Calculated properties

1. amorphous InGaZnO4 of low density (5.53 g/cm³), Zn atom (bonded to 4 O at 1.96 to 2.00 Å), defect-free, quenched sample 4: LAK on r²SCAN geometries (remark: such values missed their lab check; a learned potential made the glass) ⁶⁷Zn quadrupole coupling constant (C_Q) 20.3 MHz
2. amorphous In-Ga-Zn oxide (In:Ga:Zn = 1:2:1), Zn atom (bonded to 4 O at 1.91 to 2.10 Å), defect-free, quenched sample 4: DFT (r2SCAN) (remark: such values missed their lab check; a learned potential made the glass) ⁶⁷Zn quadrupole coupling constant (C_Q) -26.4 MHz, quadrupolar asymmetry parameter η_Q 0.34
3. a-InZnO (In:Zn = 1:5), Zn atom (neighbours O at 1.97, 1.97, 1.99 and 2.02 Å; nearest metal Zn at 2.89 Å; 3.48 Å from the defect) at an O vacancy (charge +2; the missing O was bonded to 4 Zn; nearest metals Zn at 1.9 Å, Zn at 2.0 Å, Zn at 2.1 Å, Zn at 2.5 Å and Zn at 2.9 Å): DFT (r2SCAN) (remark: such values missed their lab check; a learned potential made the glass) ⁶⁷Zn quadrupole coupling constant (C_Q) -13.2 MHz, quadrupolar asymmetry parameter η_Q 0.80
4. amorphous 1:3:2 indium-gallium-zinc oxide, Zn atom (bonded to 4 O at 1.92 to 2.15 Å), defect-free, quenched sample 1: r²SCAN with semicore states (remark: such values missed their lab check; a learned potential made the glass) ⁶⁷Zn quadrupole coupling constant (C_Q) 21.9 MHz
5. amorphous 4:1:1 indium-gallium-zinc oxide, Zn atom (bonded to 4 O; to 5 O without the defect; 3.49 Å from the defect) at interstitial H (charge -1; as H on metal; nearest metals In at 1.8 Å, In at 2.5 Å, In at 2.9 Å, Zn at 3.3 Å and Zn at 3.5 Å): DFT (r2SCAN) (remark: such values missed their lab check; a learned potential made the glass; usually not the lowest form at this charge; includes a lasting rearrangement of the glass) ⁶⁷Zn quadrupole coupling constant (C_Q) -21.5 MHz, quadrupolar asymmetry parameter η_Q 0.43
6. amorphous 5:1:3 indium-gallium-zinc oxide, Zn atom (bonded to 4 O at 1.86 to 2.32 Å), defect-free, quenched sample 1: LAK on r²SCAN geometries (remark: such values missed their lab check; a learned potential made the glass; the sign means little, as η is near 1) ⁶⁷Zn quadrupole coupling constant (C_Q) 43.1 MHz
7. amorphous 1:1:2 indium-gallium-zinc oxide, Zn atom (bonded to 4 O; 3.91 Å from the defect) at an O vacancy holding one H (charge +1; as H on metal; the missing O was bonded to 1 In, 1 Ga and 2 Zn; nearest metals Zn at 1.9 Å, Ga at 1.9 Å, In at 2.2 Å, Zn at 2.4 Å and In at 3.4 Å): HSE06 on r²SCAN geometries (remark: such values missed their lab check; a learned potential made the glass) ⁶⁷Zn quadrupole coupling constant (C_Q) 17.9 MHz
8. a-GaZnO (Ga:Zn = 1:5), Zn atom (bonded to 3 O; 3.61 Å from the defect) at interstitial H (charge -1; as H on metal; nearest metals Zn at 1.6 Å, Zn at 1.7 Å, Zn at 3.2 Å, Zn at 3.2 Å and Zn at 3.2 Å): HSE06 on r²SCAN geometries (remark: such values missed their lab check; a learned potential made the glass; usually not the lowest form at this charge) ⁶⁷Zn quadrupole coupling constant (C_Q) 56.7 MHz
9. amorphous 2:1:2 indium-gallium-zinc oxide, Zn atom (bonded to 4 O at 1.94 to 2.08 Å) (the lower in coupling of 2 such), defect-free, quenched sample 1: HSE06 on r²SCAN geometries (remark: such values missed their lab check; a learned potential made the glass) ⁶⁷Zn quadrupole coupling constant (C_Q) 17.5 MHz
10. amorphous 2:1:3 indium-gallium-zinc oxide, Zn atom (bonded to 4 O; 3.42 Å from the defect) at an O vacancy (charge 0; the missing O was bonded to 2 In, 1 Ga and 1 Zn; nearest metals Ga at 1.7 Å, In at 2.1 Å, In at 2.4 Å, Zn at 2.7 Å and Zn at 2.9 Å): DFT (r2SCAN) (remark: such values missed their lab check; a learned potential made the glass; it may ionize in a larger cell) ⁶⁷Zn quadrupole coupling constant (C_Q) -12.4 MHz, quadrupolar asymmetry parameter η_Q 0.24
11. amorphous In-Ga-Zn oxide (In:Ga:Zn = 4:2:3), Zn atom (neighbours O at 2.00, 2.02, 2.03 and 2.47 Å; H at 1.66 Å; nearest metal Zn at 3.00 Å; 1.66 Å from the defect) at interstitial H (charge -1; as H on metal; nearest metals Zn at 1.7 Å, In at 2.0 Å, Zn at 2.4 Å, Ga at 3.2 Å and In at 3.2 Å): HSE06 on r²SCAN geometries (remark: such values missed their lab check; a learned potential made the glass; usually not the lowest form at this charge) ⁶⁷Zn quadrupole coupling constant (C_Q) 9.7 MHz, quadrupolar asymmetry parameter η_Q 0.75
12. amorphous 1:1:4 indium-gallium-zinc oxide, Zn atom (bonded to 5 O; 2.35 Å from the defect) at interstitial H (charge +1; as a hydroxyl; nearest metals Zn at 2.3 Å, Zn at 2.4 Å, Zn at 2.4 Å, In at 2.5 Å and Zn at 2.6 Å): HSE06 on r²SCAN geometries (remark: such values missed their lab check; a learned potential made the glass; includes a lasting rearrangement of the glass; the sign means little, as η is near 1) ⁶⁷Zn quadrupole coupling constant (C_Q) -12.6 MHz
13. amorphous 1:3:6 indium-gallium-zinc oxide, Zn atom (with a share of the trapped electrons; neighbours O at 2.03, 2.03 and 2.05 Å; nearest metal Zn at 2.49 Å; 2.82 Å from the defect) at an O vacancy holding one H (charge -1; as H on metal; the missing O was bonded to 1 In and 2 Zn; nearest metals Zn at 1.8 Å, In at 2.1 Å, Zn at 2.8 Å, Zn at 2.8 Å and Zn at 3.0 Å): HSE06 on r²SCAN geometries (remark: such values missed their lab check; a learned potential made the glass; it may ionize in a larger cell; metals trap two of the electrons, and in HSE06 such forms are almost never as stable as charge +1; the sign means little, as η is near 1) ⁶⁷Zn quadrupole coupling constant (C_Q) -12.1 MHz, quadrupolar asymmetry parameter η_Q 0.86
14. amorphous 5:1:6 indium-gallium-zinc oxide, Zn atom (bonded to 4 O; 2.41 Å from the defect) at an O vacancy (charge +2; the missing O was bonded to 1 In, 1 Ga and 1 Zn; nearest metals Zn at 2.4 Å, Ga at 2.7 Å, In at 2.8 Å, Zn at 3.2 Å and Zn at 3.3 Å): HSE06 on r²SCAN geometries (remark: such values missed their lab check; a learned potential made the glass) ⁶⁷Zn quadrupole coupling constant (C_Q) -25.3 MHz
15. a-InZnO (In:Zn = 1:3), Zn atom (bonded to 5 O at 2.00 to 2.16 Å), defect-free, quenched sample 2: DFT (r2SCAN) (remark: such values missed their lab check; a learned potential made the glass) ⁶⁷Zn quadrupole coupling constant (C_Q) 18.6 MHz, quadrupolar asymmetry parameter η_Q 0.18
16. a-GaZnO (Ga:Zn = 1:2), Zn atom (bonded to 4 O; 3.72 Å from the defect) at an O vacancy (charge 0; the missing O was bonded to 4 Zn; nearest metals Zn at 1.5 Å, Zn at 1.5 Å, Zn at 1.8 Å, Ga at 2.9 Å and Zn at 3.0 Å): HSE06 on r²SCAN geometries (remark: such values missed their lab check; a learned potential made the glass) ⁶⁷Zn quadrupole coupling constant (C_Q) -9.0 MHz